{"compound": "a single Ir adatom at a B step (with a triangular microfacet) of Os(0001)", "method": "transition-state theory on PBEsol with r2SCAN+rVV10's prefactor", "remark": "the same calculation in r2SCAN+rVV10 missed its lab check on barriers", "single-path rate of terrace migration by hopping at 25 °C [s⁻¹]": 1.4, "single-path rate of terrace migration by hopping at 100 °C [s⁻¹]": 420, "single-path rate of terrace migration by hopping at 250 °C [s⁻¹]": 280000, "single-path rate of terrace migration by hopping at 400 °C [s⁻¹]": 1e+07}
{"compound": "a single Al adatom at a close-packed step of Nb(110)", "method": "transition-state theory on r2SCAN+rVV10 with PBEsol's prefactor", "remark": "this method missed its lab check on barriers; the program warned about an electronic state; the slab's magnetism may be an artefact", "single-path rate of terrace migration by hopping at 25 °C [s⁻¹]": 1.2e+08, "single-path rate of terrace migration by hopping at 100 °C [s⁻¹]": 9.6e+08, "single-path rate of terrace migration by hopping at 250 °C [s⁻¹]": 9.8e+09, "single-path rate of terrace migration by hopping at 400 °C [s⁻¹]": 3.6e+10}
{"compound": "isolated Ti atom adsorbed at the B-type ledge of Co(0001) (triangular microfacet geometry)", "method": "transition-state theory on r2SCAN+rVV10 with RPBE's prefactor", "remark": "this method missed its lab check on barriers; the search for paths was incomplete; only a scale, as the barrier is under 3 kT", "single-path rate of terrace migration by hopping at 250 °C [s⁻¹]": 2e+11, "single-path rate of terrace migration by hopping at 400 °C [s⁻¹]": 3.7e+11}
{"compound": "a single Mn adatom at an A step (with a square microfacet) of Zn(0001)", "method": "transition-state theory on r2SCAN+rVV10", "remark": "this method missed its lab check on barriers; the adatom is metastable, as it's lower once it enters or rearranges the surface; the prefactor is assumed, and may be tenfold off", "single-path rate of terrace migration by hopping at 25 °C [s⁻¹]": 1.2e+11}
{"compound": "lone Mo adatom at a square-microfaceted A step on Pd(111)", "method": "transition-state theory on RPBE with PBEsol's prefactor", "remark": "the same calculation in r2SCAN+rVV10 missed its lab check on barriers; the adatom is metastable, as it's lower once it enters or rearranges the surface; functionals disagree on its spin; the slab's magnetism may be an artefact; the prefactor is assumed, and may be tenfold off", "single-path rate of terrace migration by hopping at 25 °C [s⁻¹]": 2.1e+11}
{"compound": "a single Pd adatom at a B step (with a triangular microfacet) of Au(111)", "method": "transition-state theory on r2SCAN+rVV10", "remark": "this method missed its lab check on barriers; only a scale, as the barrier is under 3 kT", "single-path rate of terrace migration by hopping at 100 °C [s⁻¹]": 2e+11, "single-path rate of terrace migration by hopping at 250 °C [s⁻¹]": 4.1e+11, "single-path rate of terrace migration by hopping at 400 °C [s⁻¹]": 6e+11}
{"compound": "lone Cr adatom at a square-microfaceted A step on Rh(111)", "method": "transition-state theory on r2SCAN+rVV10 with PBEsol's prefactor", "remark": "this method missed its lab check on barriers; the slab's magnetism may be an artefact", "single-path rate of terrace migration by hopping at 25 °C [s⁻¹]": 6.1e+10, "single-path rate of terrace migration by hopping at 100 °C [s⁻¹]": 1.3e+11}
{"compound": "isolated Hf atom adsorbed at the B-type ledge of Pt(111) (triangular microfacet geometry)", "method": "transition-state theory on r2SCAN+rVV10 with PBEsol's prefactor", "remark": "this method missed its lab check on barriers; the adatom is metastable, as it's lower once it enters or rearranges the surface; the slab's magnetism may be an artefact", "single-path rate of terrace migration by hopping at 25 °C [s⁻¹]": 2.4e+09, "single-path rate of terrace migration by hopping at 100 °C [s⁻¹]": 9.6e+09, "single-path rate of terrace migration by hopping at 250 °C [s⁻¹]": 4.6e+10, "single-path rate of terrace migration by hopping at 400 °C [s⁻¹]": 1.1e+11}
{"compound": "isolated Ta atom adsorbed at the B-type ledge of Ir(111) (triangular microfacet geometry)", "method": "transition-state theory on RPBE with r2SCAN+rVV10's prefactor", "remark": "the same calculation in r2SCAN+rVV10 missed its lab check on barriers", "single-path rate of terrace migration by hopping at 25 °C [s⁻¹]": 2100, "single-path rate of terrace migration by hopping at 100 °C [s⁻¹]": 140000, "single-path rate of terrace migration by hopping at 250 °C [s⁻¹]": 1.7e+07, "single-path rate of terrace migration by hopping at 400 °C [s⁻¹]": 2.4e+08}
{"compound": "a single V adatom at a close-packed step of V(110)", "method": "transition-state theory on PBEsol", "remark": "the same calculation in r2SCAN+rVV10 missed its lab check on barriers; functionals disagree on its spin", "single-path rate of terrace migration by hopping at 25 °C [s⁻¹]": 3.7e+10, "single-path rate of terrace migration by hopping at 100 °C [s⁻¹]": 8.5e+10}